DFT results

Task: estimate the LAK with a full core hole on r2SCAN geometries result for an O atom (of a hydroxyl; neighbours In at 2.06 Å (which has 5 O), In at 2.10 Å (6 O); H at 0.988 Å; 0.99 Å from the defect) at interstitial H (charge +1; as a hydroxyl; nearest metals In at 2.6 Å, In at 2.6 Å, Ga at 2.8 Å, Zn at 3.1 Å and In at 3.1 Å) in amorphous InGaZnO4 of low density (5.53 g/cm³) (1 eV broadening, energy scale calibrated to ZnO's measured peak) (remark: such values missed their lab check; a learned potential made the glass; includes a lasting rearrangement of the glass).
Answer: E_onset (O K-edge, σ = 0.25 Mb) 533.01 eV, O K-edge absorption centroid position in the 528–548 eV window 539.41 eV, X-ray absorption peak energy E_p (O K edge, 1st of 5 peaks) 535.2 eV, O K-edge photoabsorption peak location (no. 2 of 5) 537.3 eV, O K-edge XAS peak energy E_peak (3rd of 5) 539.3 eV and O K-edge XANES peak energy (peak 4 of 5) 543.6 eV

Q: What does hybrid DFT (HSE06) give for As on Ga's site near the interface of Al2O3 on cation-terminated In0.5Ga0.5As(001) (3.1 Å into the In0.5Ga0.5As from interface 1, the upper cation-terminated (001) face of In0.5Ga0.5As against Al2O3) (remark: one site in one model; this method missed its lab check)?
A: The +2/+1 CTL relative to the In0.5Ga0.5As VBM is 0.23 eV.

Task: estimate the ωB97X-D3(BJ) result for gaseous Fe(CO)3(thf)⁻ (doublet, anion of: tricarbonyl(tetrahydrofuran)iron).
Answer: Hirshfeld charge q(Fe) -0.12 e, Hirshfeld q_min(CO ligand) -0.33 e, most positive stockholder (Hirshfeld) charge on a single carbon monoxide ligand -0.29 e, q_Hirshfeld(thf) 0.08 e, Hirshfeld spin population on the Fe atom 1.37 and Hirshfeld spin population per carbonyl ligand (minimum value) -0.13

Task: estimate the ωB97M-V/SMD//B3LYP-D4 with no outer waters and a literature proton hydration energy result for [Pd(CH3N5)(OH)(H2O)2]⁺(aq) = [Pd(CH2N5)(OH)(H2O)2](aq) + H⁺(aq) (ligand, in any protonation state: 5-aminotetrazolate) (remark: this method missed its lab check; the method's mean absolute error on like measurements is 4.1 log units).
Answer: pK_a at 25 °C 1.9 and Δ_rG° at 25 °C 10.8 kJ/mol

Q: What does RPBE//rev-vdW-DF2 give for the reaction Co(iPr-amd)2* → Co(iPr-amd)* + iPr-amd* on Si-terminated CoSi2(111) precovered with 6.1 Co per nm² (1.49 nm² cell, iPr-amd: N,N'-diisopropylacetamidinate) (remark: the clean surface was searched harder than the layer; DFT didn't follow the whole path; may be bound too weakly, as this method favours another spin; it binds differently on the clean surface)?
A: The transition-state destabilisation relative to the clean surface, both energies referenced to the gas (positive = less stable) is -0.68 eV.

Q: What does RPBE ΔSCF on r2SCAN+rVV10 geometries give for a C atom (in C6H5CoO; bonded to H, 2 C and Co; one of 5 alike) of the adsorbed product of the step CoCp(CO)2 → Co(C5H5)(CO)* + CO* on bare Cu(100) (coverage 0.99 per nm²) (remark: its lab check passed, but had no case like this; the product may have lower forms)?
A: The C 1s BE (vs. E_F, one-point calibration to experiment) is 284.64 eV.

Task: estimate the DFT (r2SCAN) result for the (10-10) surface of ZrB2 (P6/mmm) (AlB2-type structure, 16.5 Å slab, relaxed in the 1×1 cell, cut between atomic planes 0.91 Å apart, with B outermost on one side and Zr on the other, on the side cut with Zr outermost, for the B atom 1.75 Å below the outermost atom) (remark: r2SCAN probably overstates the clean faces' magnetism).
Answer: out-of-plane displacement Δz from the bulk site (positive outward) 0.02 Å, in-plane shift Δr_∥ from the bulk lattice site 0.00 Å, Bader effective charge Q -0.84 e and nearest-neighbour B-B distance 1.82 Å

Task: estimate the HSE06 on r2SCAN geometries result for an O atom (bonded to 2 In and 1 Ga; 3.30 Å from the defect) at an O vacancy holding one H (charge -1; as H on metal; the missing O was bonded to 3 In and 1 Ga; nearest metals Ga at 2.0 Å, In at 2.3 Å, In at 2.3 Å, In at 2.4 Å and Ga at 2.8 Å) in In-Ga-Zn oxide (amorphous, 2:3:1 metal atomic ratio) (remark: such values missed their lab check; a learned potential made the glass; it may ionize in a larger cell; metals trap two of the electrons, and in HSE06 such forms are almost never as stable as charge +1; includes a lasting rearrangement of the glass).
Answer: nuclear quadrupole coupling constant C_Q of ¹⁷O 5.49 MHz

Q: What does HISS give for a-InGaZnO (In:Ga:Zn = 2:2:1) with one O atom replaced by F (site: O, original bond lengths: O–Zn 1.98 and 1.99 Å, O–In 2.13 and 2.33 Å) (remark: a learned potential made the glass; not checked against measurements; one site in one model; includes a lasting rearrangement of the glass)?
A: The (1+/1-) CTL below the CBM is 0.12 eV.

Task: estimate the PBE0-D3(BJ) on r2SCAN+rVV10 geometries result for the reaction Si-Si + HCl → Si-Cl + H-Si of one molecule with one Si-Si bond in Si-rich a-SiN:H with 13 at.% H (Si52N56H16 model) (at one representative 2.28 Å bond, attacked Si coordinated to 2 N and 2 Si, leaving Si coordinated to 2 N and 2 Si at 86°, 102° and 119° to that bond) (remark: the same calculation in r2SCAN+rVV10 missed its lab check on reaction energies; the glass is a bond-switching model; other bonds change too; the attacked bond doesn't fully break).
Answer: overall reaction energy from the free gas molecule and guest-free glass to the product (negative if downhill) 0.59 eV

Task: estimate the ωB97X-V result for the encounter complex in the gas-phase protolytic reaction of ReCl5 with CH3OH yielding Re(CH3O)Cl4 and HCl (spin multiplicity 3).
Answer: overall charge on the first reactant's atoms by Hirshfeld (stockholder) partitioning -0.24 e and α minus β electron population on the first reactant's atoms 1.99

Q: What does HISS give for interstitial O next to interstitial O in β-Si3N4 (P63/m) (net spin 0 μB at charge -2 and 1 μB at charge -3, in a metastable form at charge -2) (remark: a lower electronic state was found; one charge is never the lowest (negative U); the pair isn't bound at some charges; from an extrapolated curve; such barriers missed their lab check, and real ones can be far lower)?
A: The Marcus electron-capture barrier, q = -2 is 0.08 eV.